At the r2SCAN+rVV10 level, TaLi6KO6 (R-3m, #166) shows a bulk modulus B0 of 106 GPa.
According to r2SCAN, Cu4Pd3Mn (Immm, #71) has a bulk modulus B0 of 161 GPa.
According to r2SCAN, Sr3GeN3 (R-3) has a bulk modulus B0 of 70 GPa.
According to r2SCAN, D019 Ir3W has a bulk modulus B0 of 382 GPa.
At the r2SCAN level, ordered In0.5Al0.5O (R-3m, #166) shows a bulk modulus B0 of 168 GPa.
According to r2SCAN, NaPd3B (P6/mmm) has a bulk modulus B0 of 122 GPa.
At the r2SCAN level, CoTa4C2 (Cmcm, #63) shows a bulk modulus B0 of 268 GPa.
At the r2SCAN level, D019 Fe3Ge (P6_3/mmc, #194) shows a bulk modulus B0 of 143 GPa.
At the r2SCAN level, DyGdC4 (Cmmm, #65) shows a bulk modulus B0 of 119 GPa.
According to r2SCAN, Sc5SbSe4 (Immm, #71) has a bulk modulus B0 of 83 GPa.
According to r2SCAN+rVV10, ordered W0.125Mo0.875Se2 (Cm, #8) has a bulk modulus B0 of 50 GPa.
According to r2SCAN, La5Bi2O12 (C2/m) has a bulk modulus B0 of 121 GPa.